Simulation summary

crystal, symmetry, case, functional, remark, result
α-As2Te3, C2/m, -, r²SCAN+rVV10, -, energy given off on taking up O2 4.31 eV per molecule; mass that the first step takes up as O2 9.0 %
wurtzite mercury(II) telluride, -, -, r²SCAN+rVV10, -, energy given off on taking up O2 3.05 eV per molecule; mass that the first step takes up as O2 9.7 %
IrSbTe, P2₁3, -, r²SCAN+rVV10, -, energy given off on taking up O2 3.77 eV per molecule; mass that the first step takes up as O2 7.2 %
LiTlS2, Pna21, -, r²SCAN, -, energy given off on taking up O2 4.79 eV per molecule; mass that the first step takes up as O2 11.6 %
CsCuSe4, P21, -, r²SCAN, the crystal is unstable, energy given off on taking up O2 2.81 eV per molecule
IrPSe, Pca2₁, -, r²SCAN, -, energy given off on taking up O2 4.61 eV per molecule; mass that the first step takes up as O2 13.2 %
disodium telluride (Na₂Te), Fm3̄m, -, r²SCAN+rVV10, -, energy given off on taking up O2 4.46 eV per molecule; mass that the first step takes up as O2 27.7 %
tetragonal germanium disulphide, I4̄2d, -, r²SCAN+rVV10, -, energy given off on taking up O2 4.51 eV per molecule; mass that the first step takes up as O2 23.4 %
cubic zinc thioindate, Fd3̄m, -, r²SCAN+rVV10, -, energy given off on taking up O2 4.01 eV per molecule; mass that the first step takes up as O2 45.4 %
Cs₂NiSe₄, C2/m, -, r²SCAN+rVV10, the crystal is unstable, energy given off on taking up O2 4.04 eV per molecule
Heusler ErPd₂Pb, -, -, r²SCAN, the crystal is unstable, energy given off on taking up O2 11.20 eV per molecule
ordered Ba₀.₅Ca₀.₅TcO₃, Pmc2₁, species: O2, r²SCAN, -, energy given off on taking up O2 2.89 eV per molecule; mass that the first step takes up as O2 3.4 %
chalcopyrite zinc silicon diphosphide, I4̄2d, -, r²SCAN, -, energy given off on taking up O2 8.44 eV per molecule; mass that the first step takes up as O2 20.6 %
PbCdSe2, P3m1, -, r²SCAN+rVV10, the crystal is unstable, energy given off on taking up O2 3.11 eV per molecule
NaInTe₂, I4/mcm, -, r²SCAN+rVV10, -, energy given off on taking up O2 4.93 eV per molecule; mass that the first step takes up as O2 4.7 %
uranium rhodium germanide (URhGe), P6̄2m, species: O2, r²SCAN, -, energy given off on taking up O2 10.17 eV per molecule; mass that the first step takes up as O2 3.9 %
LaIrI, P-3m1, species: O2, r²SCAN+rVV10, -, energy given off on taking up O2 11.83 eV per molecule; mass that the first step takes up as O2 0.9 %
Cs₂Hg₂CdTe₄, Ibam, -, r²SCAN+rVV10, -, energy given off on taking up O2 3.62 eV per molecule; mass that the first step takes up as O2 5.0 %
Rb₂TlInSe₄, I4̄2m, -, r²SCAN+rVV10, -, energy given off on taking up O2 3.70 eV per molecule; mass that the first step takes up as O2 3.0 %
Rb₄CdAs₂, R3̄m, -, r²SCAN+rVV10, -, energy given off on taking up O2 6.76 eV per molecule; mass that the first step takes up as O2 7.9 %
Hg₂P₂Se₆, C2/c, -, r²SCAN+rVV10, -, energy given off on taking up O2 5.71 eV per molecule; mass that the first step takes up as O2 8.5 %
cadmium phosphorus triselenide (Cd₂P₂Se₆), P3̄1c, -, r²SCAN+rVV10, -, energy given off on taking up O2 5.74 eV per molecule; mass that the first step takes up as O2 12.6 %
PtTe2, P-3m1, -, r²SCAN+D4, -, energy given off on taking up O2 2.83 eV per molecule; mass that the first step takes up as O2 3.6 %
Ta₂NbAu, Ama2, species: O2, r²SCAN, -, energy given off on taking up O2 8.75 eV per molecule; mass that the first step takes up as O2 2.5 %
CsGaTe₃, P2₁/c, -, r²SCAN+rVV10, -, energy given off on taking up O2 5.61 eV per molecule; mass that the first step takes up as O2 4.1 %
ordered Hg₀.₅Cd₀.₅Se, Pna2₁, -, r²SCAN+rVV10, the crystal is unstable, energy given off on taking up O2 2.99 eV per molecule
Cu₃Zn₂In₃S₈, P4̄, -, r²SCAN, -, energy given off on taking up O2 3.87 eV per molecule; mass that the first step takes up as O2 11.7 %
Sr₃In₂As₄, Pnnm, -, r²SCAN+rVV10, -, energy given off on taking up O2 6.88 eV per molecule; mass that the first step takes up as O2 4.7 %
Rb₂CuVSe₄, Fddd, -, r²SCAN+rVV10, -, energy given off on taking up O2 4.89 eV per molecule; mass that the first step takes up as O2 5.3 %
ordered Hg₀.₅Cd₀.₅Te, P4̄m2, -, r²SCAN+rVV10, -, energy given off on taking up O2 3.63 eV per molecule; mass that the first step takes up as O2 8.4 %
CsLaCdTe3, Cmcm, "species: O2, start: crystal", PBE, -, energy given off on taking up O2 6.67 eV per molecule; mass that the first step takes up as O2 1.8 %
OsPS, P2₁/c, -, r²SCAN+rVV10, -, energy given off on taking up O2 5.13 eV per molecule; mass that the first step takes up as O2 15.8 %